compound; case; method; carbon-13 contact hyperfine coupling [MHz]; ¹³C anisotropic hyperfine parameter b (A∥ = a + 2b) [MHz]; spin density integrated over the atom's Voronoi cell [electrons]
4H-SiC; Cl_C, 4H polytype, charge +2, spin 1/2, on the hexagonal site of C, about Cs symmetry, nucleus: C with 4 Si at 1.83 to 1.91 Å, 1.83 Å from the atom with the most spin; DD-PBE0 on HSE06 geometries; 26.1; 1.56; 0.028